compound; system; functional; remark; thermochemical threshold energy at 0 K [eV]
gas-phase ion-pair formation e⁻ + Fe(dmbd)(CO)3 → Fe(CO)3⁻ + dmbd⁺ + e⁻; dmbd: 2,3-dimethylbutadiene; ωB97M-V//ωB97X-D3(BJ); "not checked against measurements; the double hybrid and the other functionals disagree; a ground state's spin is unsure"; 9.45
the gas-phase dissociative ionization e⁻ + YH(NEtMe)2 → Y(NEtMe)2⁺ (rearranged) + H + 2 e⁻; -; ωB97M-V//ωB97X-D3(BJ); not checked against measurements; 7.94
gas-phase dissociative ionization e⁻ + PtCl2(cod) → PtCl(cod)⁺ + Cl + 2 e⁻; cod: 1,5-cyclooctadiene; r2SCAN-D4//ωB97X-D3(BJ); not checked against measurements; 10.37
gas-phase dissociative electron attachment e⁻ + CoCp(CO)(NCMe) → Co(CO)(NCMe)⁻ (rearranged) + Cp; NCMe: acetonitrile; B2GP-PLYP-D3(BJ)//ωB97X-D3(BJ); "not checked against measurements; the double hybrid and the other functionals disagree; a ground state's spin is unsure"; 3.22
gas-phase dissociative ionization e⁻ + Ti(OMe)4(OMe2) → Ti(OMe)4 + Me2O⁺ + 2 e⁻; -; PBE0-D3(BJ)//ωB97X-D3(BJ); not checked against measurements; 9.88
gas-phase ion-pair formation e⁻ + Rh(NMe2)3 → Rh(NMe2)2⁻ + NMe2⁺ (rearranged) + e⁻; -; B2GP-PLYP-D3(BJ)//ωB97X-D3(BJ); "not checked against measurements; a ground state's spin is unsure"; 7.61
gas-phase dissociative electron attachment e⁻ + IrCp(NCMe) → Ir(NCMe)⁻ (rearranged) + Cp; NCMe: acetonitrile; PBE0-D3(BJ)//ωB97X-D3(BJ); "not checked against measurements; a ground state's spin is unsure"; 3.60
gas-phase dissociative electron attachment e⁻ + NbCl4(NHtBu) → NbCl4⁻ + NHtBu; -; B2GP-PLYP-D3(BJ)//ωB97X-D3(BJ); not checked against measurements; 0.39
gas-phase dissociative electron attachment e⁻ + GeH2(NMe2)2 → GeH2(NMe2) + NMe2⁻; -; CCSD(T)//ωB97X-D3(BJ); not checked against measurements; 2.59
the gas-phase dissociative ionization e⁻ + VH(vinyl)3 → V(vinyl)3⁺ (rearranged) + H + 2 e⁻; -; ωB97M-V//ωB97X-D3(BJ); not checked against measurements; 8.48
gas-phase dissociative ionization e⁻ + NiMe2(cod) → NiMe(cod)⁺ + CH3 + 2 e⁻; cod: 1,5-cyclooctadiene; B2GP-PLYP-D3(BJ)//ωB97X-D3(BJ); "not checked against measurements; a ground state's spin is unsure"; 8.31
gas-phase dissociative ionization e⁻ + As(OH)(OiPr)2 → As(OH)(OiPr) + OiPr⁺ (rearranged) + 2 e⁻; -; ωB97M-V//ωB97X-D3(BJ); not checked against measurements; 9.01
the gas-phase dissociative electron attachment e⁻ + ScCl2(NMe2) → ScCl2 + NMe2⁻; -; B2GP-PLYP-D3(BJ)//ωB97X-D3(BJ); not checked against measurements; 3.66
gas-phase dissociative electron attachment e⁻ + FeCp(NH2) → Fe(NH2) + Cp⁻; -; CCSD(T)//ωB97X-D3(BJ); "not checked against measurements; a ground state's spin is unsure"; 2.11
gas-phase dissociative electron attachment e⁻ + Hf(NHMe)(NMe2)3 → Hf(NHMe)(NMe2)2⁻ + NMe2; -; ωB97M-V//ωB97X-D3(BJ); not checked against measurements; 3.95
the gas-phase dissociative ionization e⁻ + Hf(OMe)4(PMe3) → Hf(OMe)4⁺ + PMe3 + 2 e⁻; -; ωB97M-V//ωB97X-D3(BJ); not checked against measurements; 9.61